DFT results

According to TASK, the H-decorated Ti_In defect in the near-interface region of a-Al2O3 on bixbyite In2O3(001) (3.7 Å into the bixbyite In2O3 from interface 1) (remark: one site in one model; one charge is only metastable; the same calculation in HSE06 missed its lab check) has a transition level above valence band of bixbyite In2O3 (+2/+1) of 2.79 eV.